Relaxed structures from a DFT study of interstitial O at the threading mixed (a+c) dislocation in AlN (P63mc)

They can include metastable forms and reference structures, such as a clean host or a free molecule. Learned potentials proposed many of the starting structures, and made any amorphous part.

The defect in the dipole's cell (Al336N336O), relaxed in r2SCAN:
673
Lattice="18.421 -18.8895 1.8583 18.7425 18.8895 -2.6399 0 0 9.9566" pbc="T T T"
N 22.894 11.652 -1.539
N 16.697 11.756 -1.459
Al 27.496 7.211 -1.393
N 19.831 11.7 -1.417
Al 25.939 9.842 -1.261
N 21.582 14.375 -1.267
N 15.423 14.51 -1.328
Al 13.473 9.96 -1.184
N 18.527 14.425 -1.225
Al 24.441 7.196 -1.074
Al 26.085 4.56 -1.037
Al 15.1 7.216 -1.016
Al 22.876 9.865 -0.995
Al 24.464 12.514 -1.012
N 20.414 17.109 -0.951
Al 18.254 7.22 -0.892
Al 21.368 7.199 -0.912
Al 16.645 9.927 -0.947
Al 19.785 9.895 -0.89
Al 15.134 12.674 -0.923
N 17.34 17.192 -0.904
Al 27.882 1.994 -0.771
Al 16.828 4.523 -0.809
Al 19.956 4.521 -0.776
Al 23.041 4.514 -0.845
Al 18.309 12.605 -0.78
Al 21.413 12.568 -0.812
Al 31.348 1.311 -0.701
Al 24.838 1.839 -0.685
Al 34.486 1.03 -0.616
Al 18.672 1.825 -0.589
Al 21.76 1.82 -0.613
Al 20.119 15.295 -0.552
Al 29.599 -0.537 -0.537
Al 17.089 15.366 -0.536
Al 26.634 -0.816 -0.422
N 31.845 4.672 -0.283
Al 18.945 18.038 -0.238
Al 9.441 0.453 -0.07
Al 33.393 3.728 -0.076
Al 28.422 -3.498 -0.032
N 7.091 4.406 -0.021
Al 6.557 0.779 0.06
Al 3.501 0.873 0.075
Al 13.169 -3.681 0.235
N 8.82 7.078 0.279
Al 30.232 -6.216 0.421
Al 5.427 3.535 0.389
N 29.051 4.553 0.389
N 10.369 9.872 0.406
N 10.37 4.266 0.465
N 27.452 7.217 0.483
N 8.716 -4.675 0.637
Al 8.618 3.428 0.596
N 11.958 7.116 0.628
N 25.9 9.866 0.622
Al 11.758 -6.377 0.714
Al 7.181 6.194 0.688
N 13.501 9.972 0.733
N 7.169 -7.287 0.799
N 26.079 4.528 0.845
N 24.423 7.195 0.813
N 32.763 -1.468 0.943
Al 30.623 3.684 0.872
Al 29.034 6.337 0.904
N 15.116 7.209 0.898
N 22.852 9.881 0.897
N 24.414 12.553 0.875
Al 10.251 -9.031 0.989
Al 10.269 -3.883 1.001
N 13.673 4.417 0.95
N 23.052 4.499 1.048
Al 10.355 6.117 1.022
N 18.264 7.217 1.012
N 21.366 7.198 0.984
Al 27.475 8.979 1.049
N 16.652 9.942 0.96
N 19.776 9.906 1.01
N 15.136 12.731 0.991
N 31.236 1.818 1.079
N 27.947 1.883 1.119
N 16.849 4.505 1.099
N 19.973 4.509 1.124
N 18.288 12.631 1.125
N 21.377 12.595 1.085
Al 8.741 -6.424 1.209
N 5.83 -4.583 1.175
N 24.866 1.807 1.215
Al 11.921 8.971 1.159
N 29.613 -0.641 1.345
N 34.469 1.119 1.287
N 12.498 1.615 1.322
N 15.6 1.769 1.305
N 18.694 1.807 1.314
N 21.782 1.801 1.288
Al 25.997 6.319 1.318
Al 13.472 11.819 1.317
N 20.063 15.329 1.346
Al 32.725 -3.24 1.355
Al 27.661 3.692 1.402
Al 13.55 6.263 1.4
Al 15.059 9.039 1.443
Al 24.412 8.97 1.377
N 17.011 15.382 1.365
N 7.801 -1.973 1.503
N 20.506 -0.904 1.518
N 23.583 -0.905 1.495
N 26.646 -0.864 1.474
Al 12.157 3.442 1.53
Al 22.933 6.297 1.545
Al 22.914 11.643 1.549
N 4.741 -1.836 1.616
N 11.319 -1.329 1.632
N 14.345 -0.99 1.63
N 17.426 -0.912 1.559
Al 24.628 3.62 1.638
Al 16.707 6.324 1.587
Al 19.837 6.314 1.63
Al 18.215 9.019 1.58
Al 21.332 8.985 1.557
Al 16.685 11.736 1.599
N 22.321 -14.391 1.712
N 19.208 -14.331 1.736
Al 7.391 -3.755 1.734
N 19.218 -3.608 1.742
N 22.299 -3.618 1.709
Al 34.313 -0.69 1.673
Al 15.317 3.589 1.707
Al 21.55 3.611 1.746
Al 19.832 11.684 1.661
N 18.916 18.074 1.656
N 25.39 -3.604 1.751
N 28.491 -3.543 1.847
N 9.413 0.484 1.791
Al 18.447 3.62 1.767
N 33.375 3.837 1.805
Al 21.574 14.352 1.82
Al 15.411 14.466 1.829
N 16.149 -14.26 1.901
N 20.923 -11.687 1.87
N 24.066 -11.749 1.918
N 22.528 -9.027 1.918
N 20.913 -6.316 1.86
N 24.023 -6.332 1.882
N 16.158 -3.629 1.859
N 6.564 0.818 1.949
Al 23.364 0.915 1.925
Al 26.466 0.972 1.866
Al 29.602 1.222 1.867
Al 18.514 14.396 1.868
Al 18.844 -17.96 1.97
N 17.827 -11.639 1.978
N 25.664 -9.053 2.024
N 19.415 -8.99 1.954
N 17.825 -6.303 1.956
N 27.149 -6.299 2.03
Al 4.415 -3.646 1.993
Al 31.175 -1.27 2.005
Al 14.123 0.839 2.003
N 3.516 0.902 1.973
Al 17.19 0.904 1.982
Al 20.273 0.91 1.963
Al 32.938 2.065 2.022
N 16.331 -8.974 2.135
N 13.143 -3.756 2.1
Al 28.235 -1.686 2.147
Al 20.407 17.083 2.128
Al 20.729 -15.291 2.223
N 14.765 -6.338 2.186
Al 19.001 -1.797 2.197
Al 22.077 -1.8 2.164
Al 25.159 -1.774 2.164
Al 11.172 0.523 2.175
Al 17.36 17.163 2.158
Al 17.659 -15.238 2.31
N 14.759 -11.603 2.265
N 30.291 -6.198 2.317
Al 15.937 -1.819 2.277
Al 9.492 -1.496 2.338
Al 6.357 -1.018 2.286
N 5.45 3.571 2.296
Al 22.461 -12.622 2.421
Al 17.72 -4.502 2.446
Al 20.779 -4.507 2.361
Al 23.867 -4.51 2.369
N 31.267 -3.158 2.408
Al 12.895 -1.966 2.394
Al 3.267 -0.918 2.352
Al 19.363 -12.575 2.456
Al 20.964 -9.905 2.505
Al 24.077 -9.946 2.536
N 13.254 -8.973 2.458
Al 19.383 -7.199 2.517
Al 22.471 -7.221 2.474
Al 26.976 -4.456 2.476
N 8.637 3.438 2.488
Al 17.886 -9.875 2.621
Al 25.591 -7.227 2.56
N 11.705 -6.342 2.592
N 7.209 6.214 2.597
Al 16.307 -12.527 2.657
N 11.716 -11.605 2.69
Al 27.213 -9.977 2.719
Al 16.33 -7.199 2.693
Al 14.707 -4.55 2.652
Al 8.196 1.594 2.651
Al 5.116 1.743 2.662
Al 2.033 1.813 2.674
N 30.433 3.819 2.667
Al 28.724 -7.183 2.791
Al 30.017 -4.397 2.849
N 10.14 -3.657 2.77
N 28.937 6.388 2.784
Al 14.827 -9.852 2.889
N 10.198 -9.003 2.868
Al 31.966 4.695 2.871
N 10.411 6.12 2.944
N 27.413 8.982 2.934
Al 13.285 -7.21 3.016
Al 7.094 4.368 3.043
Al 13.281 -12.505 3.055
N 8.684 -6.366 3.087
Al 11.698 -4.555 3.104
N 11.962 8.955 3.076
N 32.584 -3.133 3.245
N 25.927 6.3 3.207
N 13.527 11.805 3.236
Al 11.779 -9.866 3.282
N 27.526 3.653 3.266
N 13.58 6.247 3.311
Al 8.791 7.069 3.342
N 24.367 8.96 3.267
N 12.138 3.453 3.421
N 22.886 6.276 3.44
N 15.083 9.032 3.355
N 22.893 11.653 3.439
Al 10.257 -7.257 3.458
N 24.551 3.58 3.531
Al 10.408 4.29 3.549
Al 29.062 4.657 3.48
N 16.704 6.31 3.493
N 19.81 6.299 3.53
N 18.213 9.02 3.483
N 21.309 8.982 3.453
Al 10.347 9.875 3.474
N 16.702 11.755 3.508
N 7.288 -3.666 3.599
N 34.347 -0.66 3.566
N 15.296 3.568 3.613
N 21.499 3.58 3.645
Al 27.477 7.239 3.586
N 19.83 11.7 3.561
N 31.343 -0.556 3.701
N 18.412 3.595 3.671
Al 11.938 7.121 3.689
Al 25.932 9.851 3.717
N 21.578 14.375 3.713
N 15.401 14.508 3.72
Al 8.838 -4.632 3.755
N 23.318 0.875 3.826
N 26.422 0.926 3.766
N 29.52 1.236 3.761
Al 13.479 9.952 3.792
N 18.515 14.422 3.768
N 18.85 -17.924 3.871
Al 7.221 -7.273 3.895
N 4.345 -3.6 3.884
N 14.097 0.804 3.898
N 17.156 0.871 3.881
N 20.231 0.877 3.864
N 33.007 2.063 3.917
Al 26.071 4.563 3.941
Al 24.434 7.199 3.903
N 28.246 -1.738 4.047
N 11.153 0.554 4.05
Al 13.649 4.457 4.011
Al 15.102 7.212 3.963
Al 16.647 9.925 4.029
Al 22.874 9.867 3.983
Al 24.461 12.518 3.967
N 20.42 17.104 4.029
N 20.746 -15.263 4.124
N 18.963 -1.83 4.095
N 22.046 -1.833 4.065
N 25.142 -1.812 4.066
Al 23.038 4.513 4.133
Al 18.255 7.219 4.086
Al 21.366 7.199 4.067
Al 19.785 9.895 4.089
Al 15.135 12.651 4.065
N 17.355 17.173 4.062
N 17.667 -15.195 4.202
N 15.897 -1.857 4.172
Al 32.809 -1.471 4.164
N 9.433 -1.382 4.238
N 6.301 -0.962 4.188
N 3.218 -0.873 4.25
Al 27.903 2.006 4.177
Al 16.829 4.522 4.17
Al 19.956 4.521 4.202
Al 18.306 12.602 4.202
Al 21.411 12.568 4.167
N 22.474 -12.598 4.322
Al 5.848 -4.606 4.273
N 17.68 -4.528 4.339
N 20.754 -4.529 4.26
N 23.865 -4.531 4.274
N 12.877 -2.021 4.272
Al 31.376 1.253 4.303
Al 24.846 1.838 4.294
N 19.366 -12.551 4.351
N 20.96 -9.896 4.403
N 24.09 -9.938 4.443
N 19.36 -7.206 4.411
N 22.466 -7.227 4.376
N 27.019 -4.475 4.396
Al 34.518 1.066 4.354
Al 12.5 1.68 4.393
Al 15.585 1.799 4.38
Al 18.674 1.825 4.39
Al 21.763 1.819 4.365
Al 20.108 15.292 4.429
Al 17.041 15.358 4.44
N 16.299 -12.49 4.541
N 17.868 -9.862 4.512
N 25.61 -7.233 4.47
N 14.646 -4.582 4.535
Al 29.58 -0.549 4.466
N 8.146 1.66 4.541
Al 17.362 -16.993 4.593
N 27.244 -9.983 4.633
N 16.29 -7.205 4.58
Al 7.75 -2.047 4.603
Al 17.412 -0.888 4.637
Al 20.49 -0.885 4.596
Al 23.57 -0.881 4.575
Al 26.65 -0.826 4.558
N 5.08 1.79 4.561
N 2.003 1.853 4.572
N 28.773 -7.2 4.706
N 30.141 -4.434 4.722
Al 4.719 -1.868 4.694
Al 11.29 -1.21 4.729
Al 14.333 -0.948 4.707
N 31.926 4.741 4.734
Al 18.948 18.029 4.738
Al 19.244 -14.358 4.818
Al 22.341 -14.417 4.787
N 14.796 -9.836 4.772
Al 19.209 -3.59 4.822
Al 22.287 -3.599 4.786
Al 25.392 -3.576 4.826
N 13.253 -12.444 4.934
Al 20.938 -11.697 4.949
N 13.229 -7.229 4.899
Al 20.908 -6.304 4.938
Al 16.16 -3.602 4.944
Al 9.443 0.453 4.907
Al 33.42 3.73 4.907
Al 16.206 -14.285 4.993
Al 24.061 -11.758 4.988
Al 19.428 -8.985 5.036
Al 22.524 -9.023 4.993
Al 17.834 -6.288 5.04
Al 24.012 -6.317 4.956
N 11.612 -4.631 4.972
Al 28.561 -3.505 5.02
Al 6.56 0.779 5.038
N 7.093 4.407 4.958
Al 17.866 -11.647 5.066
Al 25.648 -9.048 5.093
Al 27.145 -6.277 5.096
Al 3.508 0.873 5.053
N 11.73 -9.865 5.162
Al 16.363 -8.964 5.223
Al 13.17 -3.679 5.212
N 10.196 -7.278 5.337
Al 14.788 -6.316 5.28
N 28.966 4.666 5.335
N 8.823 7.082 5.258
Al 14.824 -11.598 5.351
Al 30.288 -6.161 5.421
Al 5.43 3.536 5.367
N 10.371 4.266 5.444
N 10.381 9.884 5.388
N 27.433 7.252 5.469
Al 13.301 -8.978 5.552
N 8.715 -4.671 5.616
Al 8.62 3.428 5.574
N 11.958 7.114 5.608
N 25.891 9.879 5.602
Al 11.758 -6.373 5.691
Al 30.562 3.938 5.691
Al 7.183 6.197 5.666
N 13.506 9.952 5.714
Al 11.772 -11.614 5.782
N 7.167 -7.281 5.776
N 26.058 4.547 5.823
N 24.413 7.204 5.79
N 13.673 4.416 5.929
Al 29.014 6.411 5.901
N 15.119 7.203 5.877
N 16.658 9.933 5.938
N 22.848 9.885 5.876
N 24.409 12.559 5.855
Al 10.245 -9.021 5.964
Al 10.268 -3.878 5.98
N 32.741 -1.518 6.026
N 23.046 4.502 6.027
Al 10.355 6.118 6
N 18.264 7.215 5.991
N 21.364 7.2 5.963
Al 27.466 9.005 6.034
N 19.775 9.908 5.989
N 15.149 12.672 5.97
N 27.94 1.943 6.066
N 16.849 4.503 6.078
N 19.972 4.508 6.103
Al 11.923 8.968 6.138
N 18.282 12.627 6.105
N 21.372 12.598 6.064
Al 8.738 -6.42 6.187
N 5.828 -4.581 6.154
Al 32.459 -3.314 6.233
N 31.43 1.355 6.207
N 24.869 1.813 6.193
N 29.573 -0.587 6.325
N 34.527 1.078 6.258
N 12.498 1.614 6.301
N 15.601 1.769 6.283
N 18.695 1.806 6.292
N 21.785 1.801 6.266
Al 25.983 6.335 6.297
Al 13.494 11.79 6.29
N 20.034 15.328 6.326
N 16.924 15.376 6.33
Al 27.639 3.738 6.381
Al 13.55 6.261 6.378
Al 15.064 9.032 6.421
Al 24.407 8.977 6.357
N 17.359 -16.953 6.489
N 7.801 -1.972 6.481
N 17.428 -0.912 6.538
N 20.51 -0.904 6.496
N 23.591 -0.904 6.474
N 26.665 -0.859 6.456
Al 12.157 3.442 6.508
Al 22.929 6.3 6.524
Al 21.33 8.987 6.535
Al 22.911 11.647 6.528
N 4.743 -1.837 6.595
N 11.319 -1.329 6.611
N 14.346 -0.99 6.608
Al 24.621 3.624 6.617
Al 16.708 6.322 6.566
Al 19.836 6.313 6.609
Al 18.216 9.017 6.558
Al 16.688 11.728 6.585
Al 19.829 11.687 6.64
N 18.884 18.063 6.635
N 22.326 -14.389 6.69
N 19.218 -14.325 6.713
Al 7.388 -3.753 6.714
N 19.223 -3.607 6.719
N 22.31 -3.616 6.687
N 25.427 -3.601 6.73
Al 34.355 -0.729 6.66
Al 15.317 3.588 6.685
Al 18.447 3.619 6.745
Al 21.548 3.611 6.724
Al 15.27 14.456 6.71
N 20.928 -11.684 6.848
N 20.918 -6.315 6.838
N 16.16 -3.627 6.837
Al 31.328 -0.491 6.768
N 9.414 0.485 6.768
Al 26.478 0.986 6.832
N 33.401 3.786 6.775
Al 18.464 14.4 6.83
Al 21.557 14.356 6.796
Al 18.857 -17.953 6.946
N 16.163 -14.253 6.879
N 24.069 -11.746 6.896
N 19.419 -8.987 6.932
N 22.532 -9.024 6.896
N 17.83 -6.3 6.934
N 24.033 -6.329 6.861
N 28.615 -3.514 6.934
N 6.566 0.818 6.927
Al 20.275 0.91 6.941
Al 23.368 0.915 6.901
Al 29.57 1.377 6.868
N 17.834 -11.635 6.957
N 25.67 -9.048 7.002
N 27.175 -6.291 7.006
Al 4.41 -3.645 6.972
Al 14.123 0.839 6.981
N 3.522 0.9 6.951
Al 17.191 0.904 6.96
Al 33.037 2.014 7.018
N 16.339 -8.966 7.112
N 13.144 -3.755 7.078
Al 22.083 -1.799 7.142
Al 25.174 -1.769 7.139
Al 28.282 -1.651 7.142
Al 17.317 17.147 7.144
Al 20.387 17.082 7.104
Al 20.735 -15.289 7.201
N 14.776 -11.579 7.237
N 14.768 -6.335 7.164
Al 19.004 -1.797 7.175
Al 11.172 0.523 7.153
Al 17.674 -15.228 7.29
N 30.362 -6.18 7.349
Al 20.785 -4.506 7.338
Al 23.886 -4.506 7.342
Al 15.938 -1.819 7.255
Al 9.492 -1.494 7.316
Al 6.357 -1.017 7.265
Al 3.267 -0.919 7.33
N 5.452 3.57 7.274
Al 19.369 -12.571 7.435
Al 22.464 -12.62 7.399
N 13.26 -8.965 7.437
Al 17.723 -4.5 7.424
Al 27.026 -4.45 7.449
Al 12.896 -1.966 7.372
Al 20.967 -9.903 7.483
Al 24.082 -9.943 7.514
Al 19.386 -7.197 7.495
Al 22.477 -7.218 7.451
Al 25.604 -7.219 7.533
N 8.639 3.438 7.468
N 30.431 3.668 7.459
Al 16.313 -12.52 7.632
Al 17.89 -9.872 7.6
N 11.706 -6.339 7.569
Al 14.708 -4.548 7.63
Al 8.197 1.594 7.629
Al 5.118 1.743 7.641
N 7.208 6.213 7.574
N 11.72 -11.588 7.666
Al 27.22 -9.97 7.694
Al 16.334 -7.194 7.671
Al 2.04 1.81 7.653
N 10.195 -8.994 7.845
Al 28.749 -7.159 7.761
Al 30.262 -4.343 7.836
N 10.14 -3.655 7.75
Al 31.957 4.6 7.813
N 28.967 6.328 7.782
Al 14.837 -9.837 7.869
N 10.411 6.121 7.923
N 27.423 8.965 7.916
Al 13.307 -12.44 8.05
Al 13.287 -7.204 7.994
N 32.097 -3.491 8.042
Al 7.094 4.368 8.021
N 8.682 -6.362 8.066
Al 11.698 -4.553 8.082
N 11.958 8.962 8.056
N 25.932 6.296 8.183
N 24.369 8.958 8.246
N 13.506 11.836 8.21
Al 11.78 -9.849 8.257
N 27.545 3.65 8.25
N 13.579 6.249 8.289
Al 8.788 7.067 8.319
N 15.078 9.04 8.333
Al 10.256 -7.25 8.436
N 12.137 3.453 8.399
N 22.888 6.276 8.419
N 21.31 8.982 8.432
Al 10.335 9.867 8.45
N 34.278 -0.729 8.529
N 24.557 3.582 8.51
Al 10.408 4.29 8.527
Al 29.14 4.566 8.481
N 16.702 6.312 8.472
N 19.811 6.299 8.509
N 18.212 9.021 8.463
N 7.284 -3.664 8.58
N 31.315 -0.516 8.63
N 15.295 3.569 8.591
N 18.412 3.595 8.649
N 21.501 3.581 8.624
Al 8.835 -4.629 8.734
N 26.409 0.929 8.738
N 29.477 1.241 8.73
Al 11.938 7.123 8.668
N 18.869 -17.933 8.848
N 20.229 0.877 8.842
N 23.312 0.876 8.803
Al 7.217 -7.264 8.875
N 4.334 -3.598 8.863
N 14.096 0.804 8.877
N 17.154 0.87 8.859
N 33.023 2.052 8.887
N 22.04 -1.833 9.042
N 25.133 -1.811 9.042
N 28.241 -1.726 9.046
Al 32.677 -1.568 9.035
N 11.152 0.554 9.028
Al 13.649 4.458 8.989
N 20.75 -15.265 9.103
N 18.96 -1.831 9.074
N 17.677 -15.205 9.183
N 20.746 -4.531 9.236
N 23.843 -4.535 9.246
N 15.895 -1.858 9.151
N 9.43 -1.38 9.216
N 6.294 -0.962 9.166
N 3.205 -0.874 9.229
N 19.365 -12.554 9.33
N 22.473 -12.599 9.3
Al 5.84 -4.602 9.252
N 17.676 -4.531 9.317
N 26.951 -4.494 9.349
N 12.875 -2.022 9.251
N 20.957 -9.898 9.381
N 24.086 -9.941 9.42
N 19.356 -7.208 9.39
N 22.459 -7.23 9.353
N 25.596 -7.24 9.444
Al 12.499 1.68 9.371
Al 15.584 1.799 9.358
N 16.294 -12.503 9.518
N 17.864 -9.867 9.491
N 14.644 -4.585 9.514
N 8.144 1.66 9.52
N 5.075 1.789 9.539
Al 17.387 -17.006 9.576
N 27.238 -9.985 9.609
N 16.286 -7.212 9.56
O 29.885 -4.533 9.589
Al 7.746 -2.045 9.582
Al 17.41 -0.889 9.616
Al 20.486 -0.885 9.574
Al 23.563 -0.88 9.552
N 1.993 1.849 9.552
N 28.745 -7.202 9.676
Al 4.71 -1.867 9.673
Al 11.288 -1.21 9.707
Al 14.331 -0.949 9.685
Al 19.248 -14.361 9.799
Al 22.343 -14.418 9.766
N 14.791 -9.857 9.755
Al 19.204 -3.592 9.8
Al 22.275 -3.6 9.763
Al 25.355 -3.578 9.8
N 13.248 -12.497 9.921
Al 20.936 -11.699 9.927
N 13.228 -7.236 9.878
Al 20.903 -6.305 9.916
Al 24.001 -6.319 9.932
N 11.613 -4.636 9.95
Al 16.157 -3.604 9.923
Al 16.21 -14.299 9.973
Al 24.059 -11.76 9.966
Al 17.861 -11.653 10.044
Al 19.424 -8.988 10.014
Al 22.52 -9.025 9.971
Al 17.83 -6.292 10.019
N 11.732 -9.885 10.139
Al 25.64 -9.052 10.07
Al 27.112 -6.285 10.074
Al 16.358 -8.974 10.204
Al 14.817 -11.625 10.342
N 10.198 -7.287 10.315
Al 14.786 -6.32 10.259
Al 13.299 -8.988 10.532
Al 11.784 -11.635 10.773
N 17.339 -16.978 11.471
